Calculated properties

Compound	Space group	Case	Method	Remark	Result
HfZrSe<sub>4</sub>	P-3m1	neutral interstitial H, 24-atom supercell, elemental reference states	rev-vdW-DF2	doubtful: it includes the strain energy of another functional's geometry	defect formation enthalpy ΔH<sub>f</sub> 1.01 eV
2H-gold	-	Cd at a substitutional site, 1 in every 36 substituted	DFT (PBEsol)	doubtful	average DOS within approximately ±0.4 eV of the Fermi level 0.319 states/eV per atom